Computed values

Formula; Space group; Case; Theory; Remark; Result
CuSbS₃; C2/m, no. 12; -; HSE06 hybrid DFT; -; "density ρ 3.507 g cm⁻³; mean nearest-neighbour distance 2.347 Å; unit-cell edge length a 11.42 Å; cell length b 6.696 Å; unit-cell edge length c 8.517 Å; lattice angle β of the conventional cell 125.0 °"
lead zirconium fluoride (PbZrF₆); Cmme, no. 67; (110)-oriented surface, film thickness 12.5 Å; HSE06 hybrid DFT; -; computed band gap 6.7 eV
Ru-Ni-Al compound Ru₆NiAl₇; R-3, no. 148; zinc-on-aluminum substitution (next to 1 Ni and 7 Ru), substitution level 1/14; optB88-vdW; doubtful: it includes the strain energy of another functional's geometry; substitutional energy 1.6 eV
NiAs-type NbS; P63/mmc; (10-10) surface, 16.9 Å film; HSE12s; -; work function 4.0 eV
NaLiCO₃; P-62m, no. 189; chlorine-on-oxygen substitution (5-fold site), substitution level 1/18; rev-vdW-DF2; -; computed gap between the highest occupied and lowest unoccupied levels 1.230 eV
Sc-Au-Ag-Ga compound ScAuAgGa; F-43m, no. 216; (110)-oriented surface, film thickness 6.9 Å; DFT-LDA; doubtful: the cells may differ in a second way, such as a distortion that only some of them made, so their differences needn't come from the stated change; DOS near EF (about ±0.2 eV) 0.656 states/eV per atom
Ba2PN3; P-1; -; DFT (PBEsol); -; frequency of the lowest Γ-point optical mode (negative values denote imaginary frequencies) 75.46 cm-1
calcium platinum copper phosphide (Ca₂Pt₇CuP₃); I-4m2, no. 119; neutral vacant platinum site (site 3 of 4), 26 atoms per supercell, pure elements as reference; DFT (PBEsol); -; E_f 1.5 eV
Mg-Hf-Ti compound Mg₂Hf₂Ti; I4/mmm, no. 139; lithium-on-magnesium substitution, substitution level 1/10; r2SCAN meta-GGA; -; substitutional energy 0.3 eV
calcium bismuth hafnium oxide (CaBi₂HfO₆); R3, no. 146; germanium-on-bismuth substitution (site 2 of 2), substitution level 1/6; r2SCAN meta-GGA; -; "computed largest energy gap near the Fermi level 1.844 eV; computed gap between the highest occupied and lowest unoccupied levels 0.898 eV"
lead selenide (PbSe); P6₃/mmc, no. 194; (10-10)-oriented surface, film thickness 3.6 Å; r2SCAN meta-GGA; -; specific surface energy 0.5 J m⁻²
lanthanum manganese gallium sulfide (La₃MnGaS₇); P6₃, no. 173; selenium-on-sulfur substitution (site 1 of 3), substitution level 1/14; r2SCAN meta-GGA; not the ground state; "net spin magnetization integrated over the cell 10 Bohr magnetons; largest atomic spin magnetic moment 4.412 Bohr magnetons"